{"formula": "clean rhenium (0001) surface", "case": "ordered monolayer of the thiol C18H38S (R-SH → RS* + ½ H2, R = octadecyl), 2-molecule cell, 4.36 molecules/nm²", "xc": "rev-vdW-DF2", "tail gauche bond count [per cell]": 0, "number of adsorbate–surface bonds averaged over the molecules [per molecule]": 3, "average S(molecule)–Re(surface) bond distance [angstrom]": 2.53}
{"formula": "gaseous Co(CO)2(NO)(thf)⁺", "case": "doublet, cation of: dicarbonyl(nitrosyl)(tetrahydrofuran)cobalt", "xc": "ωB97X-D3(BJ)", "Hirshfeld charge on Co [e]": 0.20, "minimum Hirshfeld fragment charge of one carbonyl ligand [e]": 0.16, "maximum Hirshfeld partial charge among the CO ligands [e]": 0.17, "summed Hirshfeld atomic charges of the NO ligand [e]": 0.12, "Hirshfeld charge on the THF ligand [e]": 0.35, "net Hirshfeld spin population at the Co site": 1.79}
{"formula": "t-HfO₂:Lu (P42/nmc) with 6.25% Lu on the cation sublattice and 1.56% charge-compensating V_O on the O sublattice", "case": "epitaxially strained to the (111) plane of the polar phase at -2% biaxial strain, in its own lowest-energy orientation, single Hf₃₀Lu₂O₆₃ SQS", "xc": "LDA", "remark": "not checked against measurements; the tetragonal cell is distorted, and is tetragonal only on average", "mean high-frequency relative permittivity": 5.13}
{"formula": "amorphous mixed oxide of indium, gallium and zinc in the atomic proportions 1:4:1", "case": "O atom (bonded to 1 In and 2 Ga; 2.43 Å from the defect) at an O vacancy holding two H (charge +2; as one H on metal and a hydroxyl; the missing O was bonded to 2 Ga and 1 Zn; nearest metals Ga at 1.9 Å, Ga at 2.2 Å, Zn at 2.6 Å, Ga at 3.0 Å and Ga at 3.6 Å)", "xc": "r2SCAN", "remark": "such values missed their lab check; a learned potential made the glass", "¹⁷O quadrupolar coupling constant C_Q [MHz]": 4.90, "EFG asymmetry parameter η": 0.73}
{"formula": "oxygen vacancy near the a-La₂O₃/a-SiO₂ interface", "case": "1.2 Å into the amorphous SiO2 from interface 1, total charge 0, reaction: Si-Si + HF → Si-F + H-Si", "xc": "HISS + transition-state theory with a kT/h prefactor", "remark": "one path at one site in one model; may include a change elsewhere in the stack; the products have a lower arrangement; not checked against measurements", "log10(k_reverse [s⁻¹]) at 125 °C, incl. ZPE": -25.0, "log10(k_reverse [s⁻¹]) at 400 °C, incl. ZPE": -9.3}
{"formula": "AlI3 adsorbed on Al/Ni-terminated NiAl(110) precovered with 3.0 Me-amd per nm²", "case": "1.64 nm² cell, Me-amd: N,N'-dimethylacetamidinate", "xc": "r²SCAN+rVV10//rev-vdW-DF2", "remark": "the same calculation in rev-vdW-DF2 missed its lab check on clean surfaces; a pose with a barely broken bond is lower; an adsorbed state may be short-lived; it may split as it lands; the clean surface's cell may differ in width; it binds differently on the clean surface", "adsorption energy difference from the bare surface (positive if weaker) [eV]": 1.62}
{"formula": "dimerized Si(100) (2×1) with a monolayer of Cl, one on each dimer atom", "case": "C atom (in C4H11N; bonded to 3 C and N) of reacted tBuNH2 (bonded to the surface, from which Cl came loose), adsorbate coverage of 0.85 per nm²", "xc": "r²SCAN+rVV10", "remark": "other products may be lower", "min. C-C bond distance [angstrom]": 1.51, "maximum bond distance r_max(C–C) [angstrom]": 1.53, "carbon–nitrogen bond length [angstrom]": 1.54, "vertical distance above the highest heavy atom of the adsorbate-free surface [angstrom]": 1.2}
{"formula": "Ti–O bond cleavage in Ti(OH)F₂-OTi(OH)₃ (a cluster model of TiO₂) by H₃PO₄ in aqueous solution", "case": "3 added explicit waters, c(etchant) = 1 mol/L, via initial addition of the new group to the metal", "xc": "LC-ωPBE-D3(BJ)/SMD//B3LYP-D4", "remark": "this method missed its lab check; includes the metal's uptake of water; the metal may hold too few waters; forms with a further bridge, which can be much lower, were left out", "Gibbs free energy of the third intermediate (bond intact, new non-water ligand on the metal) relative to the separated reactants at 25 °C [kJ mol⁻¹]": -43.6, "Gibbs free energy of the fourth transition state (Ti-O bond cleavage) relative to the separated reactants at 25 °C [kJ mol⁻¹]": -0.9, "ΔG of the product complex vs. separated reactants (25 °C) [kJ mol⁻¹]": -25.5}
{"formula": "reaction 5 Ti(N(CH3)2)2Cl2(g) + 19 SiH2Cl2(g) → Ti5Si3(s) + 16 SiHCl3(g) + 10 CH3NCH2(g) + 16 H2(g)", "xc": "optB88-vdW//rev-vdW-DF2", "remark": "this method missed its lab check, putting depositions too far uphill", "electronic energy change of the reaction, ΔE [eV]": 16.83, "ΔG_rxn (200 °C, each gas at 1 bar) [eV]": 4.79, "ΔG_rxn (300 °C, each gas at 1 bar) [eV]": 2.75, "ΔG_rxn (400 °C, each gas at 1 bar) [eV]": 0.66}
{"formula": "initially bare NbN(100), after adsorbing 7.7 H per nm²", "case": "reaction 1/2 H2(g) → H(surface), 0.78 nm² cell", "xc": "rev-vdW-DF2//r²SCAN+rVV10", "remark": "not checked against measurements; a rebuilt layer, which a real surface needn't reach", "average reaction energy from zero to this coverage [eV]": -0.04, "mean energy of reaction for raising the coverage from 5.2 per nm² to this value [eV]": -0.13}
{"formula": "wet-etch scission of the Si-Si bond of the phosphorus-doped silicon model cluster Si(OH)₃-SiH₂PH₂ by OH⁻", "case": "3 added explicit waters, c(etchant) = 1 mol/L, along the associative path", "xc": "DLPNO-CCSD(T)/CBS//B3LYP-D4 plus ωB97M-V/SMD solvation", "remark": "this method missed its lab check; in ωB97M-V/SMD it lies below a neighboring minimum, so is no barrier from that side", "ΔG(TS2, Si–Si cleavage) vs. separated reactants at 25 °C [kJ mol⁻¹]": 16.3}
{"formula": "hydroxylated monoclinic ZrO₂(001), with 7.5 bridging OH per nm², after replacing 3.7 OH per nm² by Br", "case": "reaction OH(surface) + HBr(g) → Br(surface) + H2O(g), 1.07 nm² slab cell", "xc": "rev-vdW-DF2//r²SCAN+rVV10", "remark": "not checked against measurements", "average reaction energy from zero to this coverage [eV]": 0.00, "mean energy of reaction for raising the coverage from 1.9 per nm² to this value [eV]": 0.02}